silicon in Fd-3m, ordered Ga-for-Si substitution (1 per 16 Si sites), neutral Si15Ga cell of symmetry F-43m, in shear on (111) along [11-2], other stresses relaxed / DFT-r2SCAN / shear stress based on instantaneous area at a shear strain γ of 21% 7.50 GPa / shear stress based on instantaneous area at a shear strain γ of 24.5% 7.92 GPa / shear stress based on instantaneous area at a shear strain γ of 28% 8.23 GPa / shear stress based on instantaneous area at a shear strain γ of 31.5% 8.47 GPa / shear stress based on instantaneous area at a shear strain γ of 35% 8.44 GPa / shear stress based on instantaneous area at a shear strain γ of 38.5% 8.37 GPa
amorphous gallium zinc oxide with an atomic Ga:Zn ratio of 2:1, Ga atom (bonded to 4 O; 3.65 Å from the defect) at an O vacancy (charge 0; the missing O was bonded to 2 Ga and 1 Zn; nearest metals Ga at 1.5 Å, Ga at 1.7 Å, Zn at 2.2 Å, Ga at 3.2 Å and Ga at 3.3 Å) / DFT-r2SCAN (remark: not checked against measurements; a learned potential made the glass; with the core hole its sign may differ) / initial-state Ga 1s core-level binding energy shift relative to the Ga average in the defect-free film -0.52 eV / defect-induced initial-state shift in the Ga 1s binding energy of the same atom -0.06 eV
In-Ga-Zn oxide (amorphous, 2:2:1 metal atomic ratio), In atom (bonded to 6 O at 2.10 to 2.57 Å), defect-free, quenched sample 8 / HSE06 on r2SCAN geometries (remark: such values missed their lab check, which had only other elements; a learned potential made the glass) / indium-115 quadrupolar coupling C_Q -183 MHz
the gas-phase addition WOF4 + H2 → WH(OH)F4 / r2SCAN-D4//ωB97X-D3(BJ) (remark: not checked against measurements) / ΔH_rxn at 298 K 107.7 kJ/mol
tetragonal (P42/nmc) HfO2 with Sc on 6.25% of the cation sites and compensating vacancies on 1.56% of the O sites, stress-free, one quasi-random Hf30Sc2O63 cell / r2SCAN+rVV10 / mean BEC of Sc 3.94 e / mean BEC of Hf 5.26 e / mean BEC of O -2.63 e
hydroxylated wurtzite ZnO(0001), with 5.6 bridging OH per nm², etch step *Zn + *OH + HF(g) → *Zn-F + H2O(g) (HF turning OH into H2O), 1.08 nm² cell / transition-state theory on HSE06-D3(BJ)//r2SCAN+rVV10 (remark: not checked against measurements; a higher saddle may lie on the way; the polar slab has an unscreened field; the products lie above the transition state; the saddle covers only a later part of the step) / log10 of the rate constant for crossing the barrier from the initial state, in s⁻¹, at 25 °C 8.9 / log10 of the rate constant for crossing the barrier from the initial state, in s⁻¹, at 250 °C 10.7 / log10 of the rate constant for crossing the barrier from the initial state, in s⁻¹, at 600 °C 11.6
benzene adsorbed on bare C54-TiSi2(001), coverage 0.64 per nm², intact / r2SCAN+rVV10 (remark: the thin slab distorts; the surface is metastable, as it has a lower form) / deformation energy of the substrate 0.04 eV / adsorbate strain energy (distortion/interaction analysis) 0.01 eV / interaction energy of the deformed adsorbate and surface -0.80 eV / non-local dispersion part of the adsorption energy -0.38 eV
tantalum nitride in Fm-3m, in tension along [100], other stresses relaxed / RPBE (remark: not checked against measurements; in r2SCAN the structure is unstable, or nearly so, even before it's strained; earlier instabilities weren't tested) / critical engineering strain εc at peak tensile stress 11.3 %
HZO in P21, Cr_{Hf} center, an ordered alloy / DFT-HSE06 (remark: a charge may not be stable; a further charge may be stable; this method missed its lab check) / lowest stable charge state q -2 e
an O vacancy in a stack of amorphous SiO2 between Ru(0001) electrodes with 1.1 more O per nm², 3.8 Å from the electrode's outer plane at interface 1, in the amorphous SiO2, at a site bonded to 2 Si, 10.5×10¹³ per cm² / DFT-r2SCAN (remark: one site in one model) / ΔN_Bader of the electrode due to the defect (positive for electrons gained) -0.02 / minimum Si–Si separation across the vacancy 2.49 Å
zincblende GeSi, Mn_{Ge} center, ordered model, neutral, 3 unpaired electrons / DFT-PBEsol (remark: rough, as its electronic state depends on the k-points) / Mn–Si distance to the 3 nearest Si neighbors 2.35 Å / stretching force constant between manganese and each of its 3 nearest silicon atoms 6.7 eV/Å² / 4th shortest Mn–Si interatomic distance 2.37 Å / Mn–Si stretching force constant for the 4th nearest Si atom 7.3 eV/Å²
bare Ru(0001), reaction MoOF4 → MoF4* + O*, 1.01 nm² cell / RPBE//r2SCAN+rVV10 (remark: r2SCAN+rVV10 missed its lab check on barriers; a lower path may exist; a structure isn't fully relaxed; an unconfirmed saddle) / transition-state energy referenced to the reactants at infinite separation 0.18 eV
aqueous conversion of [Cu(NO3)(H2O)3] (tetrahedral, singlet, ligand bound by 1 O) to [Cu(NO3)(H2O)] (linear, singlet, ligand bound by 1 O), balanced by liquid water; ligand, in any protonation state: nitrate / PBE0-D3(BJ)/SMD//B3LYP-D4 with no outer waters (remark: not checked against measurements) / ΔG⦵ at 25 °C -10.6 kJ/mol
V_W vacancy in freestanding 1L-WS2 (2H phase) at biaxial strain ε = +2% (tensile) / r2SCAN+rVV10 with spin–orbit coupling (remark: such values missed their lab check) / transition level ε(-/2-) measured from the VBM 1.81 eV / transition level ε(-/2-) measured down from the CBM -0.38 eV / vacuum-referenced (-1/-2) charge transition level -3.98 eV
hydroxylated hexagonal La2O3(0001), with 10.0 OH per nm², reaction O-H* + Ta(NtBu)(NEt2)3 → O-Ta(NtBu)(NEt2)2* + HNEt2 (first ligand exchange), 1.20 nm² cell / rev-vdW-DF2//r2SCAN+rVV10 (remark: not checked against measurements) / binding energy before reaction (negative if bound) -1.12 eV / net reaction energy including product desorption, from separated reactants to separated products -1.71 eV / E_rxn at the most stable site found (separated products vs. separated reactants) -1.93 eV / energy change from separated reactants to products still adsorbed on the surface -1.09 eV
O vacancy in the vicinity of the a-InGaZnO4/a-SiO2 interface (model no. 2), 2.3 Å into the amorphous InGaZnO4 from interface 1, total charge +1, reaction: H in the O vacancy → the vacancy + H on a nearby anion / DFT-r2SCAN (remark: one path at one site in one model; may include a change elsewhere in the stack; the products have a lower arrangement; the end differs between HSE06 and r2SCAN; only H's modes are counted; not checked against measurements) / vibrational zero-point term in the forward activation barrier for ¹H -0.067 eV / zero-point energy correction to the forward activation energy, with deuterium -0.048 eV / ΔZPE of the reverse barrier with hydrogen -0.182 eV / ΔZPE‡_rev (D) -0.129 eV / change in reaction energy due to zero-point energy, for hydrogen 0.114 eV / ZPE(final state) − ZPE(initial state), D isotope 0.081 eV
gaseous HfF4(SMe2), name: (dimethyl sulfide)tetrafluorohafnium / PBE0-D3(BJ)//ωB97X-D3(BJ) (remark: not checked against measurements) / vertical IE 10.15 eV / adiabatic ionisation energy (cation relaxes to weakly associated fragments) 8.92 eV / EA_ad (anion is a loosely bound fragment complex) 0.63 eV / E(neutral) − E(anion) at the optimised anion geometry (weakly bound fragments) 4.42 eV
the intermediate in the aqueous cleavage of the Si-B bond of SiH2(OH)-BH3⁻ (a cluster model of boron-doped silicon) by HF, 3 further explicit waters, etchant at 1 mol/L, direct path with no adduct; at this point: with the bond whole / B3LYP-D4/C-PCM / Si-B bond distance (bond to the leaving group) 2.246 Å
the reactant complex of the gas-phase abstraction Ir(MeCp)(chd) + CH3 → Ir(cyclo[CH2CHCHCHCHCH])(MeCp) + CH4, doublet; chd: 1,3-cyclohexadiene / ωB97X-D3(BJ) / C–H separation for the bond that undergoes scission in the reaction 1.10 Å / Mayer bond order (MBO) of the C–H bond cleaved during the reaction 0.94 / d(C–H) for the bond formed by the reaction 3.05 Å / Mayer bond order (MBO) of the C–H bond created during the reaction 0.00
interstitial O near the interface of amorphous HfO2 on amorphous SiO2, 2.2 Å into the amorphous SiO2 from interface 2, bonded to 1 O + 1 Si at charge 0, bonded to 1 Hf + 1 Si at charge -2 / DFT-HSE06 (remark: one site in one model; a metastable level; includes a wider rearrangement of the stack; the defect moves or rebonds away from this site; not converged with the cell's size; this method missed its lab check; includes rebonding) / Franck–Condon (vertical) transition level from charge -1 to -2, above Ev of a-HfO2 3.37 eV / E_relax after vertical transition (-1 → -2) 2.28 eV / offset ΔQ of the potential energy minima in the configuration coordinate diagram, -1/-2 29.6 amu^½ Å
an adatom of O on free-standing monolayer GaSe / rev-vdW-DF2 (remark: the same atoms are lower as another defect; not checked against measurements) / binding energy of the free neutral atom to the sheet (positive if bound) 3.39 eV
the gas-phase reaction La(OtBu)3 → La(OtBu)2 + OtBu / a collision-limit estimate on CCSD(T)//PBE0-D3(BJ) (remark: not checked against measurements) / log10 of the upper limit to the high-pressure-limit rate constant (s⁻¹) at 200 °C -30.7 / log10 of the upper limit to the high-pressure-limit rate constant (s⁻¹) at 300 °C -21.8 / log10 of the upper limit to the high-pressure-limit rate constant (s⁻¹) at 400 °C -15.6
H2O(ads) → OH(ads) + H(ads) on Al-terminated γ-TiAl(110) / RPBE//rev-vdW-DF2 (remark: not checked against measurements) / ΔEr (each adsorbed species calculated separately) -1.01 eV
interstitial H in amorphous In-Ga-Zn oxide (In:Ga:Zn = 4:2:3), 24 sampled sites that can trap electrons, Fermi level at the conduction band minimum / DD-PBE0 (remark: a learned potential made the glass) / proportion of sites with a stable charge of +1 96 % / proportion of sites with a stable charge of -1 4 %
silicon carbide in F-43m, interstitial Na atom at a coherent twin interface on the (111) plane, a rotation twin, charge +1 / DFT-r2SCAN / net atomic charge of Na from Bader analysis, lowest-energy site in the fault 0.75 e / nearest-neighbor distance of Na at the most stable fault site 2.088 Å / net atomic charge of Na from Bader analysis, far from the fault 0.73 e / Na nearest-neighbour distance far from the fault plane 1.988 Å
Mo(110) with adsorbed CF2 and no other surface species or termination layer, coverage 0.89 per nm², intact / r2SCAN+rVV10 (remark: at best metastable, as a reacted form is lower in r2SCAN+rVV10) / adsorbate charge state from Bader charge analysis (net charge, electron gain negative) -0.90 e / work function shift upon adsorption 0.03 eV
Rb + Ag system (two neutral atoms in free space), lowest electronic state found, classical scattering by the repulsive part of the potential, by centre-of-mass energy / scalar-relativistic Hartree-Fock (remark: not checked against measurements) / elastic momentum-transfer cross section Qm at 100 eV 4.86 Å² / elastic momentum-transfer cross section Qm at 300 eV 3.09 Å² / elastic momentum-transfer cross section Qm at 1000 eV 1.75 Å² / elastic momentum-transfer cross section Qm at 3000 eV 0.913 Å²
amorphous In-Ga-Zn oxide (In:Ga:Zn = 1:3:6), O vacancy (charge +1; the missing O was bonded to 2 Ga and 2 Zn; nearest metals Ga at 1.8 Å, Zn at 2.2 Å, Zn at 2.4 Å, Ga at 3.0 Å and Zn at 3.1 Å) / LAK on r2SCAN geometries (remark: not checked against measurements; a learned potential made the glass; it may ionize in a larger cell; this form is never the stable one in HSE06) / root-mean-square width of the entire electron spin resonance spectrum arising from indium, gallium and hydrogen hyperfine interactions 73.2 mT / standard deviation of the full EPR spectrum due to In, Ga and H hyperfine splittings excluding the largest-contributing nucleus 14.8 mT / spin participation ratio (as a fraction of a cell of about 150 atoms) 0.045
gas-phase ion-pair formation e⁻ + ZnMe(O2CH) → Zn(O2CH)⁻ (rearranged) + CH3⁺ + e⁻ / ωB97M-V//ωB97X-D3(BJ) (remark: not checked against measurements) / minimum energy thermochemically required for the reaction at 0 K 10.94 eV
the reaction HCN* → CH* + N* on Si-terminated MnP-type RhSi(011) (axes b < a < c) / r2SCAN+rVV10//rev-vdW-DF2 (remark: not checked against measurements) / ΔEr (each adsorbed species calculated separately) 1.37 eV
clean anatase TiO2(101) with adsorbed SiBr4, coverage 0.86 per nm², reacted: split into SiBr3 (on O and Ti) and Br (on Ti), 1 Br-Si bond opened / RPBE-D3//r2SCAN+rVV10 (remark: not checked against measurements; other products may be lower) / adsorption energy with surface reaction, referenced to the gas-phase molecule (exothermic negative) -1.20 eV
fourth intermediate in the aqueous cleavage of the Si-N bond of Si(OSiH3)(NH2)2-NHSiH3 (a cluster model of silicon oxynitride) by HF with H3O⁺, 3 further explicit waters, etchant at 1 mol/L, its parts already together, associative path; at this point: adduct / B3LYP-D4/C-PCM / Si-N bond distance (bond to the leaving group) 1.812 Å / interatomic distance between Si and F in the new bond 1.710 Å / entering group–reaction centre–leaving group bond angle 92 deg